Computed values

MAX-phase Nb2GaC
functional: G0W0@r²SCAN
excited-electron lifetime at 2 eV from one-shot GW: 7.6 fs
single-shot GW inelastic MFP of excited electrons at 2 eV: 2.6 nm
single-shot GW inelastic MFP of excited electrons at 5 eV: 0.8 nm
hot-hole lifetime at 2 eV (G0W0): 9.5 fs
G0W0 hole inelastic mean free path at 2 eV: 2.9 nm

Ti3Ni4Zn in R-3m, start: r²SCAN
functional: G0W0@r²SCAN
excited-electron lifetime at 2 eV from one-shot GW: 3.3 fs
single-shot GW inelastic MFP of excited electrons at 2 eV: 0.6 nm
hot-hole lifetime at 2 eV (G0W0): 5.2 fs
G0W0 hole inelastic mean free path at 2 eV: 0.6 nm
single-shot GW inelastic MFP of excited electrons at 5 eV: 0.8 nm

D022 NbAl3 in I4/mmm
functional: G0W0@r²SCAN
excited-electron lifetime at 2 eV from one-shot GW: 14.6 fs
single-shot GW inelastic MFP of excited electrons at 2 eV: 5.9 nm
single-shot GW inelastic MFP of excited electrons at 5 eV: 1.6 nm
hot-hole lifetime at 2 eV (G0W0): 11.2 fs
G0W0 hole inelastic mean free path at 2 eV: 5.2 nm

Mg3TcN4 in Pmn21
functional: G0W0@r²SCAN
excited-electron lifetime at 2 eV from one-shot GW: 1.2 fs
single-shot GW inelastic MFP of excited electrons at 2 eV: 0.2 nm
single-shot GW inelastic MFP of excited electrons at 5 eV: 0.47 nm